DFT results

* Al3BO6 (Pnma): DD-r2SCANH DD-r2SCANH minimum direct gap minus fundamental gap 0.15 eV
* CuCd2GaTe4 (I-4, No. 82): DD-r2SCANH with spin-orbit coupling DD-r2SCANH minimum direct gap minus fundamental gap 0.00 eV